Relaxed structures from a DFT study of these cases:
- an N vacancy with added 2 F near the interface of Al2SiO5 on GaN(0001)
- an N vacancy near the interface of Al2SiO5 on GaN(0001)

They can include metastable forms and reference structures, such as a clean host or a free molecule. Learned potentials proposed many of the starting structures, and made any amorphous part.

A periodic cell (Al30F2Ga75H4N74O76Si15, charge +2, net moment 1 μB), relaxed in r2SCAN:
276
Lattice="11.4785 0 0 -0.4415 11.47 0 0.5053 -0.5656 23.5528" pbc="T T T"
N 3.609 0.932 0.041
N 8.091 5.552 0.044
N 10.317 7.849 0.048
N 1.033 10.146 0.029
N 0.489 1.674 0.051
N 2.712 3.965 0.094
N 9.412 10.876 0.059
N 4.971 6.288 0.35
Ga 8.499 0.738 0.484
Ga 5.411 1.479 0.497
Ga 7.584 3.73 0.531
Ga 10.705 3.013 0.638
Ga 1.443 5.308 0.641
Ga 9.897 6.01 0.608
Ga 6.783 6.851 0.643
Ga 3.6 7.597 0.582
Ga 5.912 9.845 0.567
Ga 2.835 10.588 0.618
Ga 2.256 2.192 0.697
Ga 4.493 4.452 0.658
Ga 0.604 8.349 0.662
Ga 8.963 9.09 0.698
Ga -0.307 11.386 0.701
N 8.495 0.698 2.466
N 5.417 1.445 2.482
N 7.613 3.752 2.501
N 5.876 9.881 2.523
N 2.302 2.201 2.623
N 10.699 2.994 2.58
N 4.517 4.497 2.601
N 1.439 5.314 2.584
N 9.837 6.051 2.559
N 6.752 6.822 2.594
N 3.626 7.584 2.562
N 0.575 8.346 2.589
N 8.962 9.108 2.617
N 2.776 10.629 2.569
N -0.329 11.381 2.617
Ga 6.745 0.189 3.158
Ga 3.661 0.938 3.199
Ga 0.524 1.704 3.227
Ga 8.921 2.478 3.163
Ga 5.859 3.23 3.161
Ga 2.748 4.013 3.201
Ga 11.152 4.778 3.207
Ga 8.066 5.526 3.187
Ga 4.965 6.301 3.183
Ga 1.888 7.078 3.248
Ga 10.285 7.828 3.227
Ga 7.183 8.605 3.216
Ga 4.109 9.36 3.187
Ga 1.015 10.126 3.234
Ga 9.368 10.904 3.213
N 6.741 0.178 5.119
N 8.921 2.473 5.121
N 5.847 3.247 5.113
N 2.743 4.025 5.143
N 8.055 5.533 5.141
N 4.957 6.304 5.14
N 4.09 9.36 5.148
N 3.637 0.948 5.172
N 0.517 1.701 5.167
N 11.146 4.772 5.151
N 1.875 7.086 5.188
N 10.277 7.842 5.175
N 7.168 8.605 5.163
N 0.997 10.133 5.182
N 9.378 10.896 5.163
Ga 5.435 1.469 5.729
Ga 2.276 2.252 5.73
Ga 11.582 -0.082 5.825
Ga 8.498 0.696 5.785
Ga 10.68 2.992 5.771
Ga 7.605 3.748 5.766
Ga 4.518 4.518 5.76
Ga 1.426 5.297 5.789
Ga 9.823 6.05 5.771
Ga 6.72 6.812 5.77
Ga 3.652 7.579 5.804
Ga 0.558 8.36 5.834
Ga 8.933 9.11 5.796
Ga 5.844 9.873 5.8
Ga 2.762 10.608 5.793
N 8.498 0.689 7.738
N 5.413 1.471 7.684
N 2.247 2.266 7.682
N 10.679 2.991 7.723
N 7.589 3.74 7.722
N 4.501 4.508 7.717
N 1.42 5.306 7.733
N 9.827 6.053 7.712
N 6.707 6.811 7.721
N 8.928 9.105 7.75
N 11.584 -0.092 7.801
N 3.645 7.581 7.752
N 0.569 8.391 7.793
N 5.825 9.872 7.76
N 2.761 10.633 7.795
Ga 3.615 0.996 8.049
Ga 6.722 0.194 8.343
Ga 11.14 4.772 8.344
Ga 8.05 5.541 8.299
Ga 0.504 1.713 8.359
Ga 8.924 2.478 8.361
Ga 5.815 3.246 8.367
Ga 2.736 4.039 8.356
Ga 4.948 6.281 8.38
Ga 1.883 7.081 8.385
Ga 10.271 7.836 8.354
Ga 7.159 8.588 8.377
Ga 9.358 10.875 8.418
Ga 4.078 9.337 8.459
Ga 1.013 10.159 8.502
F 3.525 1.509 9.896
N 8.063 5.54 10.224
N 6.727 0.196 10.272
N 0.473 1.699 10.333
N 8.923 2.482 10.324
N 5.793 3.216 10.325
N 2.709 4.094 10.333
N 11.146 4.756 10.297
N 4.957 6.214 10.331
N 1.878 7.09 10.32
N 10.286 7.811 10.289
N 7.152 8.569 10.33
N 4.098 9.231 10.42
N 9.34 10.858 10.394
N 1.035 10.178 10.555
Ga 7.585 3.796 10.849
Ga 9.813 6.038 10.847
Ga 2.111 2.42 10.914
Ga 6.717 6.769 10.882
Ga 8.479 0.7 10.97
Ga 10.65 3.016 10.968
Ga 4.492 4.487 11.044
Ga 1.388 5.36 10.955
Ga 0.532 8.312 10.954
Ga 8.921 9.027 11.014
Ga 5.855 9.864 10.956
Ga 11.508 -0.067 11.07
Ga 5.583 1.449 11.086
Ga 3.657 7.421 11.098
Ga 2.793 10.168 11.448
F 4.074 0.369 11.711
H 9.102 8.751 12.503
O 2.229 2.048 12.698
O 7.637 3.838 12.692
O 9.786 5.697 12.694
O 6.801 6.369 12.661
O 5.951 10.431 12.65
O 8.417 1.072 12.844
O 1.135 5.448 12.843
O 3.539 6.903 12.847
O 0.86 8.181 12.77
O 11.099 0.331 12.914
O 5.607 1.896 12.891
O 11.094 3.135 12.864
O 4.12 4.068 12.865
O 3.266 9.73 13.158
Al 0.609 1.75 13.5
Al 7.251 2.299 13.471
Al 11.106 4.814 13.486
Al 8.188 5.452 13.495
Al 3.907 2.096 13.558
Al 2.119 6.617 13.791
Al 9.515 0.117 13.915
Si 6.389 10.052 14.127
O 8.084 10.057 14.05
Si 0.471 8.786 14.223
Al 6.274 6.976 14.265
O 3.534 0.652 14.43
Si 4.206 4.668 14.393
O 1.213 10.198 14.512
Si 2.832 10.56 14.456
O 8.056 6.996 14.616
O 5.872 8.595 14.564
O 10.422 8.8 14.582
O 8.748 4.457 14.84
O 5.483 5.514 14.809
Al 8.745 8.589 14.907
O 2.879 5.422 15.048
O 4.008 3.138 15.078
O 1.132 7.512 15.089
O 0.83 1.716 15.161
O 7.271 2.264 15.15
O 11.183 5.21 15.262
O 5.987 11.101 15.255
O 9.804 0.65 15.51
Si 9.746 4.715 16.007
O 3.477 10.189 15.956
Al 11.527 6.738 16.445
Al 0.964 0.756 16.529
O 8.465 9.145 16.486
Si 6.674 2.382 16.587
Al 5.511 -0.35 16.702
Al 3.514 2.414 16.732
O 5.261 1.523 16.829
O 10.069 3.317 16.812
O 1.747 3.482 16.934
Al 2.711 5.038 16.895
O 9.67 6.083 16.925
Al 9.447 1.316 17.025
O 0.677 10.54 16.95
O 6.579 3.871 17.145
O 2.625 0.947 17.213
O 1.428 6.172 17.417
Al 2.554 10.624 17.449
O 3.848 6.605 17.467
O 6.722 6.823 17.514
O 11.088 8.107 17.458
O 7.749 1.614 17.613
Al 11.68 3.211 17.659
O 3.954 3.897 17.687
O 11.276 1.371 17.881
Si 8.082 9.692 17.906
O 6.484 10.194 17.907
Si 0.315 9.381 18.045
O 9.355 -0.316 18.224
Al 8.417 6.754 18.154
Si 5.293 6.915 18.211
O 1.959 9.032 18.247
O 4.113 10.834 18.275
Al 2.428 7.314 18.398
Al 5.508 4.047 18.479
O 8.362 8.414 18.891
O 11.309 4.195 19.042
O 4.872 8.213 19.084
Al 5.275 9.913 19.172
Al 10.71 0.142 19.276
O 8.774 5.343 19.262
O 5.379 5.63 19.293
O 11.17 10.158 19.281
O 9.219 2.608 19.435
Al 7.561 1.914 19.465
Si 9.793 4.164 19.624
O 6.151 2.946 19.663
O 2.237 6.927 20.021
O 7.38 0.339 20.225
O 10.687 0.943 20.905
Al 5.608 6.025 20.997
O 5.466 10.009 20.967
O 10.21 3.898 21.249
O 1.76 -0.354 21.285
O 1.434 2.584 21.305
O 2.424 4.713 21.322
O 9.473 7.246 21.277
O 6.388 7.541 21.255
O 3.001 9.112 21.342
O 4.595 2.421 21.444
O 7.715 2.456 21.372
O 0.319 8.635 21.431
O 8.132 9.822 21.354
Al 9.469 2.236 21.52
O 0.447 6.06 21.477
Si 2.435 6.343 21.502
Si 6.867 10.794 21.47
Si 6.146 3.001 21.582
Al 0.529 4.239 21.592
O 4.108 6.711 21.594
Al 8.006 8.108 21.622
Al 4.638 8.501 21.643
Al 0.837 1.004 21.744
O 6.19 4.617 21.703
Al 3.088 3.165 21.799
Si 1.571 9.62 21.806
Si 10.952 7.317 21.851
H 4.067 0.389 22.573
H 8.595 5.026 22.577
H 9.908 10.238 22.591
N 7.218 -0.351 23.243
N 9.489 1.95 23.412
N 2.344 6.539 23.385
N 6.303 2.694 23.457
N 11.721 4.185 23.513
N 7.774 8.03 23.544
N 4.67 8.773 23.528

A periodic cell (Al30F2Ga75H4N74O76Si15, charge +1), relaxed in HSE06:
276
Lattice="11.4785 0 0 -0.4415 11.47 0 0.5053 -0.5656 23.5528" pbc="T T T"
N 3.574 0.925 0.039
N 0.985 10.138 0.049
N 0.454 1.665 0.071
N 2.679 3.965 0.089
N 8.053 5.553 0.09
N 10.27 7.846 0.075
N 7.221 8.598 0.056
N 9.365 10.868 0.083
Ga 8.447 0.721 0.505
Ga 5.37 1.489 0.501
Ga 7.554 3.734 0.548
Ga 3.618 7.533 0.534
Ga 10.666 3.012 0.633
Ga 4.488 4.519 0.579
Ga 1.393 5.298 0.613
Ga 9.859 6.001 0.604
Ga 6.677 6.823 0.632
Ga 5.835 9.827 0.563
Ga 2.805 10.557 0.592
Ga 2.23 2.194 0.688
Ga 0.572 8.332 0.655
Ga 8.921 9.079 0.724
Ga -0.349 11.377 0.711
N 8.456 0.691 2.484
N 5.382 1.448 2.486
N 7.58 3.745 2.514
N 4.495 4.508 2.546
N 3.6 7.565 2.533
N 5.832 9.882 2.527
N 2.275 2.199 2.616
N 10.665 2.989 2.58
N 1.405 5.307 2.567
N 9.807 6.045 2.566
N 6.703 6.814 2.588
N 0.546 8.34 2.588
N 8.929 9.104 2.641
N 2.744 10.624 2.56
N -0.364 11.38 2.627
Ga 5.816 3.24 3.143
Ga 6.704 0.185 3.157
Ga 3.628 0.932 3.186
Ga 0.497 1.706 3.216
Ga 8.89 2.474 3.162
Ga 2.732 4.017 3.162
Ga 11.125 4.774 3.195
Ga 8.029 5.53 3.171
Ga 4.927 6.294 3.167
Ga 1.867 7.07 3.22
Ga 10.258 7.821 3.22
Ga 7.139 8.597 3.197
Ga 4.067 9.34 3.163
Ga 0.986 10.121 3.219
Ga 9.335 10.902 3.216
N 6.713 0.18 5.122
N 8.896 2.472 5.123
N 5.817 3.249 5.104
N 2.726 4.026 5.118
N 11.125 4.769 5.143
N 8.028 5.532 5.133
N 4.928 6.298 5.133
N 4.062 9.354 5.135
N 3.613 0.949 5.166
N 0.495 1.704 5.16
N 1.853 7.082 5.17
N 10.253 7.841 5.172
N 7.137 8.604 5.152
N 0.973 10.135 5.171
N 9.352 10.902 5.165
Ga 5.408 1.473 5.72
Ga 2.254 2.259 5.714
Ga 9.799 6.045 5.749
Ga 11.56 -0.078 5.808
Ga 8.471 0.698 5.781
Ga 10.656 2.991 5.76
Ga 7.576 3.748 5.752
Ga 4.491 4.516 5.753
Ga 1.408 5.293 5.765
Ga 6.692 6.81 5.75
Ga 3.627 7.575 5.788
Ga 0.541 8.358 5.809
Ga 8.905 9.112 5.771
Ga 5.814 9.871 5.783
Ga 2.741 10.608 5.772
N 8.48 0.695 7.738
N 5.393 1.476 7.683
N 2.23 2.278 7.673
N 10.66 2.993 7.715
N 7.567 3.737 7.714
N 4.481 4.506 7.718
N 1.407 5.305 7.713
N 9.809 6.049 7.691
N 6.688 6.811 7.705
N 3.628 7.58 7.743
N 8.906 9.117 7.724
N 5.804 9.875 7.75
N 11.567 -0.08 7.785
N 0.56 8.395 7.769
N 2.751 10.64 7.772
Ga 3.594 1.003 8.035
Ga 6.703 0.196 8.331
Ga 0.489 1.723 8.349
Ga 11.131 4.774 8.324
Ga 8.03 5.539 8.274
Ga 10.251 7.843 8.297
Ga 8.908 2.485 8.357
Ga 5.798 3.249 8.367
Ga 2.716 4.047 8.364
Ga 4.933 6.281 8.369
Ga 1.864 7.075 8.367
Ga 7.143 8.589 8.35
Ga 4.058 9.338 8.443
Ga 9.346 10.88 8.4
Ga 1.003 10.172 8.465
F 3.489 1.517 9.886
N 8.052 5.538 10.197
N 10.27 7.827 10.218
N 6.724 0.197 10.264
N 0.464 1.719 10.325
N 8.917 2.491 10.326
N 5.784 3.222 10.336
N 11.143 4.761 10.272
N 4.951 6.213 10.323
N 1.856 7.085 10.303
N 7.146 8.568 10.301
N 2.69 4.114 10.355
N 4.084 9.228 10.41
N 9.343 10.866 10.383
N 1.04 10.21 10.497
Ga 9.812 6.057 10.779
Ga 2.098 2.433 10.919
Ga 7.583 3.806 10.851
Ga 6.715 6.771 10.859
Ga 0.509 8.342 10.864
Ga 5.849 9.857 10.93
Ga 11.515 -0.05 11.048
Ga 8.479 0.702 10.952
Ga 10.649 3.037 10.978
Ga 1.351 5.374 11.001
Ga 8.918 9.026 10.975
Ga 5.599 1.455 11.088
Ga 4.475 4.494 11.056
Ga 3.633 7.414 11.069
Ga 2.775 10.168 11.434
F 4.098 0.369 11.684
H 9.135 8.706 12.46
O 9.8 5.769 12.603
O 6.844 6.379 12.638
O 0.801 8.346 12.649
O 6.046 10.371 12.629
O 2.249 2.053 12.698
O 7.663 3.846 12.706
O 8.427 1.062 12.836
O 3.534 6.846 12.806
O 11.131 0.353 12.903
O 5.642 1.884 12.899
O 11.116 3.162 12.86
O 4.145 4.05 12.903
O 1.074 5.454 12.899
O 3.276 9.752 13.143
Al 8.256 5.456 13.448
Al 0.626 1.784 13.519
Al 7.283 2.295 13.479
Al 3.93 2.09 13.554
Al 10.974 4.836 13.578
Al 2.221 6.455 13.835
Al 9.554 0.118 13.879
O 8.206 10.006 14.013
Si 6.505 10.02 14.101
Al 6.335 6.957 14.25
Si 0.565 8.781 14.154
O 3.553 0.655 14.423
Si 4.302 4.617 14.442
O 1.247 10.196 14.541
Si 2.863 10.563 14.459
O 9.23 4.478 14.635
O 8.102 6.93 14.61
O 5.973 8.58 14.566
O 10.558 8.553 14.65
O 5.576 5.483 14.796
Al 8.853 8.511 14.893
O 1.382 7.57 14.978
O 4.129 3.091 15.102
O 2.986 5.361 15.123
O 0.88 1.76 15.177
O 7.37 2.435 15.152
O 6.112 11.104 15.202
O 11.302 5.433 15.349
O 9.816 0.671 15.46
O 3.569 10.214 15.938
Si 9.868 4.864 16.056
Al 0.294 6.907 16.318
O 8.565 9.177 16.422
Al 1.146 0.949 16.617
Si 6.829 2.416 16.617
Al 5.228 11.037 16.679
O 5.455 1.488 16.811
Al 3.842 2.374 16.769
O 10.158 3.525 16.92
O 9.487 6.156 16.923
Al 9.527 1.111 17.045
Al 2.767 5.015 17.026
O 0.83 10.7 17
O 1.713 3.555 17.131
O 2.813 1.037 17.25
O 6.692 3.862 17.256
O 11.235 8.211 17.332
O 1.517 6.254 17.403
Al 2.694 10.679 17.454
O 7.878 1.564 17.587
O 4.084 3.882 17.697
O 3.896 6.591 17.725
Al 11.658 3.3 17.828
O 6.665 6.766 17.752
O 6.541 10.095 17.798
O 11.281 1.398 17.909
Si 8.138 9.622 17.854
Si 0.437 9.46 17.994
O 9.414 -0.372 18.23
Al 8.376 6.688 18.24
O 2.06 9.087 18.229
O 4.254 10.854 18.256
Al 2.448 7.356 18.477
Al 5.616 4.092 18.605
Si 5.299 6.892 18.564
O 8.43 8.39 18.849
O 11.241 10.153 19.248
Al 10.766 0.112 19.301
O 11.303 4.101 19.339
O 8.791 5.305 19.318
O 4.936 8.305 19.298
Al 5.45 10.059 19.257
Al 7.538 1.715 19.442
O 9.145 2.548 19.545
O 6.185 2.793 19.642
O 5.372 5.571 19.577
Si 9.71 4.1 19.751
O 7.122 0.051 19.983
O 2.058 6.97 20.062
O 10.668 0.89 20.925
O 5.353 10.016 21.103
O 1.726 -0.371 21.312
O 1.403 2.559 21.308
O 2.312 4.72 21.301
O 9.385 7.291 21.323
O 7.62 1.945 21.377
O 4.586 2.597 21.422
O 10.05 3.836 21.377
O 6.338 7.481 21.357
O 2.921 9.059 21.373
O 8.037 9.832 21.368
Si 6.209 2.918 21.541
Al 0.433 4.229 21.522
O 6.662 4.458 21.512
Al 5.644 5.864 21.53
O 0.3 6.038 21.491
Si 2.386 6.347 21.504
O 4.028 6.675 21.516
Al 4.59 8.429 21.545
O 0.225 8.649 21.475
Si 6.759 10.785 21.503
Al 9.404 2.141 21.554
Al 7.919 8.115 21.71
Al 0.819 0.992 21.775
Al 3.029 3.203 21.797
Si 1.511 9.594 21.828
Si 10.87 7.318 21.875
H 4.031 0.363 22.573
H 8.524 4.998 22.625
H 9.865 10.223 22.619
N 7.169 -0.35 23.269
N 9.443 1.925 23.442
N 6.292 2.687 23.434
N 2.3 6.522 23.375
N 11.675 4.171 23.5
N 5.458 5.716 23.54
N 4.614 8.737 23.506

A periodic cell (Al30F2Ga75H4N74O76Si15, net moment 1 μB), relaxed in HSE06:
276
Lattice="11.4785 0 0 -0.4415 11.47 0 0.5053 -0.5656 23.5528" pbc="T T T"
N 3.577 0.925 0.027
N 7.224 8.598 0.045
N 0.987 10.138 0.038
N 0.457 1.665 0.061
N 2.681 3.965 0.081
N 8.056 5.553 0.078
N 10.272 7.845 0.065
N 9.368 10.868 0.071
Ga 8.45 0.721 0.501
Ga 5.373 1.49 0.496
Ga 7.557 3.734 0.545
Ga 3.621 7.533 0.534
Ga 10.67 3.011 0.632
Ga 4.491 4.519 0.577
Ga 1.397 5.298 0.613
Ga 9.862 6.001 0.601
Ga 6.682 6.823 0.628
Ga 5.838 9.827 0.56
Ga 2.808 10.557 0.588
Ga 2.233 2.194 0.684
Ga 0.574 8.332 0.65
Ga 8.924 9.08 0.719
Ga -0.347 11.377 0.706
N 8.459 0.691 2.475
N 5.385 1.448 2.474
N 7.583 3.745 2.506
N 4.497 4.508 2.538
N 3.602 7.564 2.525
N 5.835 9.881 2.518
N 2.747 10.622 2.55
N 2.277 2.199 2.607
N 10.668 2.989 2.573
N 1.407 5.306 2.561
N 9.81 6.044 2.558
N 6.706 6.813 2.58
N 0.548 8.338 2.579
N 8.932 9.104 2.633
N -0.362 11.379 2.618
Ga 5.819 3.239 3.142
Ga 6.706 0.185 3.154
Ga 3.631 0.931 3.183
Ga 0.5 1.705 3.216
Ga 8.892 2.473 3.162
Ga 2.734 4.016 3.163
Ga 11.127 4.773 3.196
Ga 8.032 5.529 3.171
Ga 4.93 6.294 3.168
Ga 1.87 7.069 3.22
Ga 10.261 7.82 3.219
Ga 7.142 8.597 3.198
Ga 4.07 9.34 3.163
Ga 0.988 10.12 3.217
Ga 9.337 10.901 3.216
N 6.716 0.179 5.115
N 8.899 2.471 5.119
N 5.82 3.249 5.098
N 2.728 4.024 5.114
N 11.127 4.768 5.14
N 8.032 5.532 5.129
N 4.931 6.298 5.129
N 7.14 8.602 5.149
N 4.065 9.352 5.128
N 3.616 0.947 5.156
N 0.499 1.704 5.155
N 1.857 7.08 5.165
N 10.255 7.84 5.167
N 0.974 10.133 5.164
N 9.354 10.9 5.16
Ga 5.41 1.471 5.72
Ga 2.259 2.256 5.718
Ga 11.563 -0.079 5.812
Ga 8.473 0.696 5.783
Ga 10.659 2.99 5.764
Ga 7.579 3.747 5.754
Ga 4.493 4.515 5.756
Ga 1.411 5.293 5.769
Ga 9.802 6.045 5.754
Ga 6.695 6.81 5.754
Ga 3.629 7.575 5.791
Ga 0.543 8.357 5.811
Ga 8.908 9.111 5.775
Ga 5.816 9.871 5.785
Ga 2.743 10.607 5.773
N 8.481 0.694 7.739
N 5.396 1.477 7.679
N 2.235 2.274 7.675
N 10.662 2.992 7.717
N 7.57 3.739 7.714
N 4.482 4.507 7.718
N 1.409 5.304 7.715
N 9.811 6.049 7.695
N 6.689 6.811 7.707
N 3.63 7.58 7.745
N 8.908 9.115 7.727
N 11.567 -0.081 7.786
N 0.561 8.391 7.768
N 5.806 9.874 7.75
N 2.75 10.635 7.769
Ga 3.598 0.997 8.043
Ga 6.703 0.196 8.336
Ga 11.133 4.772 8.329
Ga 8.032 5.54 8.278
Ga 10.255 7.844 8.305
Ga 0.493 1.719 8.356
Ga 8.91 2.483 8.36
Ga 5.8 3.248 8.367
Ga 2.717 4.044 8.367
Ga 4.934 6.281 8.373
Ga 1.866 7.075 8.372
Ga 7.145 8.59 8.354
Ga 4.058 9.339 8.448
Ga 9.348 10.879 8.409
Ga 1.003 10.169 8.473
F 3.508 1.509 9.895
N 8.053 5.541 10.204
N 10.275 7.825 10.228
N 6.72 0.198 10.271
N 0.465 1.715 10.335
N 8.917 2.492 10.331
N 5.788 3.226 10.338
N 11.143 4.761 10.279
N 4.952 6.214 10.329
N 1.861 7.081 10.31
N 7.15 8.567 10.305
N 2.691 4.107 10.359
N 4.09 9.229 10.419
N 9.34 10.864 10.396
N 1.04 10.205 10.512
Ga 9.814 6.057 10.784
Ga 2.106 2.421 10.926
Ga 7.583 3.806 10.85
Ga 6.714 6.772 10.861
Ga 0.517 8.342 10.874
Ga 5.853 9.858 10.931
Ga 8.476 0.704 10.957
Ga 10.651 3.033 10.98
Ga 1.355 5.368 11.002
Ga 8.922 9.024 10.982
Ga 11.516 -0.054 11.06
Ga 5.587 1.459 11.088
Ga 4.475 4.492 11.054
Ga 3.636 7.417 11.077
Ga 2.781 10.175 11.443
F 4.084 0.384 11.723
H 9.117 8.69 12.471
O 9.801 5.775 12.615
O 6.844 6.389 12.646
O 6.039 10.367 12.637
O 2.242 2.068 12.719
O 7.658 3.855 12.71
O 0.808 8.312 12.669
O 8.42 1.07 12.847
O 3.541 6.856 12.822
O 11.124 0.357 12.923
O 5.637 1.891 12.906
O 11.107 3.164 12.874
O 4.145 4.058 12.909
O 1.077 5.453 12.907
O 3.285 9.752 13.159
Al 8.252 5.462 13.449
Al 0.62 1.788 13.525
Al 7.275 2.305 13.479
Al 3.925 2.092 13.557
Al 10.979 4.837 13.576
Al 2.213 6.473 13.832
Al 9.548 0.131 13.886
O 8.198 10.019 14.022
Si 6.498 10.027 14.108
Si 0.562 8.779 14.163
Al 6.331 6.962 14.255
O 3.547 0.661 14.444
Si 4.295 4.627 14.442
O 1.245 10.195 14.543
Si 2.862 10.567 14.464
O 9.211 4.477 14.643
O 8.1 6.934 14.62
O 5.978 8.585 14.586
O 10.553 8.565 14.659
O 5.569 5.491 14.806
Al 8.845 8.521 14.887
O 1.371 7.569 14.999
O 4.114 3.102 15.109
O 2.981 5.375 15.128
O 6.542 -0.359 15.208
O 0.868 1.76 15.188
O 7.353 2.437 15.155
O 11.299 5.415 15.356
O 9.807 0.676 15.473
O 3.562 10.215 15.95
Si 9.862 4.848 16.055
Al 0.282 6.892 16.328
O 8.569 9.179 16.424
Al 1.129 0.919 16.608
Si 6.802 2.419 16.615
Al 5.212 11.047 16.681
O 5.426 1.496 16.814
Al 3.798 2.384 16.771
O 10.153 3.494 16.906
O 9.498 6.14 16.933
Al 9.517 1.15 17.047
Al 2.773 5.023 17.017
O 0.818 10.677 16.997
O 1.732 3.548 17.112
O 2.789 1.027 17.26
O 6.681 3.866 17.254
O 1.514 6.246 17.411
O 11.226 8.192 17.352
Al 2.685 10.674 17.462
O 7.854 1.566 17.584
O 4.076 3.886 17.707
O 3.897 6.596 17.72
Al 11.671 3.287 17.803
O 6.67 6.767 17.753
O 6.536 10.099 17.797
O 11.286 1.393 17.907
Si 8.136 9.631 17.851
Si 0.427 9.447 18.001
O 9.403 -0.358 18.229
Al 8.381 6.69 18.241
O 2.053 9.083 18.239
O 4.246 10.856 18.263
Al 2.447 7.352 18.478
Al 5.609 4.091 18.606
Si 5.301 6.893 18.56
O 8.429 8.396 18.846
O 11.227 10.15 19.247
Al 10.76 0.115 19.293
O 11.305 4.101 19.302
O 8.795 5.302 19.316
O 4.936 8.306 19.291
Al 5.449 10.059 19.255
Al 7.538 1.718 19.438
O 9.151 2.543 19.522
O 6.185 2.795 19.639
O 5.37 5.573 19.572
Si 9.72 4.095 19.732
O 7.117 0.057 19.983
O 2.059 6.968 20.063
O 10.671 0.891 20.918
O 5.356 10.013 21.098
O 1.726 -0.374 21.299
O 1.407 2.559 21.299
O 2.315 4.719 21.296
O 9.388 7.296 21.31
O 6.342 7.482 21.347
O 7.63 1.956 21.366
O 4.589 2.6 21.414
O 10.065 3.828 21.356
O 2.925 9.062 21.362
O 8.039 9.833 21.356
Si 6.213 2.921 21.538
Al 0.439 4.228 21.529
O 6.666 4.462 21.503
Al 5.648 5.867 21.529
O 0.294 6.032 21.48
Si 2.393 6.346 21.503
O 4.032 6.676 21.508
Al 4.592 8.43 21.543
O 0.232 8.644 21.464
Si 6.761 10.785 21.498
Al 9.411 2.139 21.55
Al 7.921 8.117 21.703
Al 0.822 0.991 21.767
Al 3.032 3.202 21.793
Si 1.514 9.593 21.82
Si 10.871 7.315 21.867
H 4.033 0.364 22.561
H 8.526 4.997 22.613
H 9.869 10.224 22.608
N 7.172 -0.348 23.258
N 9.448 1.926 23.434
N 6.295 2.689 23.423
N 2.302 6.522 23.366
N 11.679 4.17 23.494
N 5.461 5.717 23.531
N 4.617 8.736 23.497
